Simulation summary

Task: estimate the HSE06+SOC result for n-type carriers in orthorhombic GeB4O7 (space group Pmn21).
Answer: 300 K Seebeck coefficient when doped to 1e+18 carriers per cubic centimeter -471 μV/K, 300 K Seebeck coefficient when doped to 1e+19 carriers per cubic centimeter -276 μV/K, 300 K Seebeck coefficient when doped to 1e+20 carriers per cubic centimeter -111 μV/K and 300 K Seebeck coefficient when doped to 1e+21 carriers per cubic centimeter -21 μV/K

Q: What does r2SCAN+SOC give for electrons in AgInGeSe4 (space group I-4)?
A: The 300 K Seebeck coefficient when doped to 1e+18 carriers per cubic centimeter is -287 μV/K, the 300 K Seebeck coefficient when doped to 1e+19 carriers per cubic centimeter is -117 μV/K and the 300 K Seebeck coefficient when doped to 1e+20 carriers per cubic centimeter is -32 μV/K.

Q: What does HSE06+SOC give for electrons in Al4Sb3As (space group P-43m)?
A: The 300 K Seebeck coefficient when doped to 1e+18 carriers per cubic centimeter is -282 μV/K, the 300 K Seebeck coefficient when doped to 1e+19 carriers per cubic centimeter is -118 μV/K and the 300 K Seebeck coefficient when doped to 1e+20 carriers per cubic centimeter is -67 μV/K.

Q: What does HSE06+SOC give for n-type carriers in monoclinic Ag3Ca2AsO6 (space group C2/m)?
A: The 300 K Seebeck coefficient when doped to 1e+18 carriers per cubic centimeter is -411 μV/K, the 300 K Seebeck coefficient when doped to 1e+19 carriers per cubic centimeter is -220 μV/K and the 300 K Seebeck coefficient when doped to 1e+20 carriers per cubic centimeter is -73 μV/K.